Calculated properties

When the (110) cubic YRhSb surface (space group #216) (4.6 Å film) is calculated with DFT-r2SCAN, the mean distance to the closest neighbouring atom is 2.581 angstrom, the slab thickness between the outermost nuclei is 2.310 angstrom and the closest atom–atom distance is 2.533 angstrom.
We ran DFT-r2SCAN on nitrogen at the oxygen position (NO) (site 2 of 4) in monoclinic Ba2Sc2O5 (space group #15) (1 in 20) and found that its M_tot per cell is 1 μ_B and its maximum spin magnetic moment on a single atom is 0.724 μ_B.
When rhombohedral Cd7ZnS7Te (space group #160) is calculated with DFT-r2SCAN, the unit cell dimension a is 4.164 angstrom and the length of lattice vector c is 82.23 angstrom.
When the (110) tetragonal MnCo3Ga4 surface (space group #123) (3.9 Å film) is calculated with HSEsol (remark: doubtful), the E_vac − EF is 4.3 eV.
When Hf substituting for Sc (site 2 of 2) in Sc2PbZrO6 (space group R3) (1 in 8) is calculated with DFT-HSE06 (remark: doubtful: the moment doesn't fit the electron count, so bands are partly filled on this k-mesh), the theoretical maximum bandgap in the neighbourhood of the Fermi energy is 3.957 eV, the theoretical E_gap (HOMO-LUMO) is 0.000 eV, the M_tot per cell is 0.750 μ_B and the maximum spin magnetic moment on a single atom is 0.078 μ_B.
We ran r2SCAN-L on monoclinic Rh4Co (space group #12) and found that its theoretical band gap Eg is 0.0 eV.
We ran DFT-HSE06 on the (110) monoclinic Au3Sn2Ge2 surface (space group #12) (11.3 Å film) and found that its E_vac − EF is 4.4 eV.
We ran DFT-HSE06 on neutral tellurium on the zinc site (TeZn) (site 1 of 3) in monoclinic Cd3Zn3S4Te2 (space group #8) (36-atom cell) and found that its average outward displacement of the defect's nearest neighbors is 0.202 angstrom and its maximum displacement of a host atom from its unrelaxed position is 0.503 angstrom.
We ran DFT (LDA) on orthorhombic Mo2IrPt5 (space group #38) and found that its average volume per atom is 15 Å³/atom.
We ran HISS on the (110) monoclinic ScAgF4 surface (space group #14) (9.7 Å film) and found that its theoretical min. direct gap is 5.134 eV.
We ran PET-MAD-S 1.6 (machine-learned potential) on a neutral vacancy on the germanium sublattice (VGe) (site 2 of 2) in orthorhombic Ba2CuGe3 (space group #69) (24-atom cell, from the pure elements) and found that its formation energy E_f is 1.9 eV.
We ran DFT-r2SCAN on the (001) surface of AgS2 (space group Pa-3) (6.1 Å film) and found that its E_vac − EF is 5.4 eV.
When the (100) orthorhombic Au2Zn3 surface (space group #43) (4.6 Å film) is calculated with DFT-PBEsol, the E_vac − EF is 4.7 eV.
When the (11-20) hexagonal Co3Ag surface (space group #187) (7.7 Å film) is calculated with DFT-HSE06, the mean density of states in a window of roughly ±0.2 eV centred on EF is 0.235 states/eV per atom, the near-EF spin polarization is -6.96 % and the maximum spin magnetic moment on a single atom is 2.193 μ_B.
We ran r2SCAN+D3(BJ) on a neutral antimony self-interstitial (Sb_i) in monoclinic SbSI (space group #12) (36-atom cell, from the pure elements) (remark: doubtful) and found that its formation energy E_f is 2.4 eV.
We ran DFT-PBEsol on cobalt at the zinc position (CoZn) in tetragonal Mn6ZnGeN2 (space group #123) (1 in 4) and found that its mean density of states in a window of roughly ±0.4 eV centred on EF is 0.878 states/eV per atom, its near-EF spin polarization is -14.79 %, its M_tot per cell is 29.64 μ_B and its maximum spin magnetic moment on a single atom is 2.118 μ_B.